Computed values

Ge$_4$STe$_3$ in Pmn2$_1$
functional: hybrid DFT (HSE06)
computed band-gap energy: 0.81 eV

As$_{16}$In$_8$Mg$_3$Sn$_4$Ti in I$\bar{4}$m2
functional: r²SCAN+rVV10
maximum atomic magnetic moment μ$_{max}$: 1.26 Bohr magnetons
volume magnetization μ$_{0M}$: 0.00 T
FM stabilisation energy against the most favourable competing order: -9 meV per magnetic atom

HfOZr$_3$ in R3
functional: r²SCAN+rVV10
average volume per atom: 18.7 Å³/atom

NaTaN2 in I-42d, ion: Cu, by: interstitial, directions: 1
functional: a search for hops corrected in HSE06 (with a learned potential, which alone relaxed some or all structures)
remark: here with no correction for the supercell's size
HSE06 migration barrier of interstitial Cu along the lowest-energy path: 0.663 eV